DFT results

According to DFT-PBEsol, ⅔ I + ⅓ H on Si(111) at +1% strain has a ΔE of the grafting reaction of -0.441 eV per site. At the DFT-PBEsol level, Si(111) terminated with 2/3 ML SH and 1/3 ML SiH<sub>3</sub> shows a ΔE of the grafting reaction of -0.298 eV per site.